crystal; case; functional; center–ligand internuclear distance R(N–F) [Å]; bond angle ∠(F–N–F) [°]
gaseous NF2⁻; singlet, anion of: nitrogen difluoride; ωB97X-D3(BJ); 1.480; 100